According to DFT (PBEsol), Cs2PbCl2At2 in No. 139 ([110] axis strained uniaxially by -1%) has a min. optical phonon freq. at Γ (imag. as negative) of 19.28 cm-1, an orientationally averaged electronic relative permittivity ε_r,∞ of 4.147 and a directionally averaged long-wavelength refractive index of 2.036.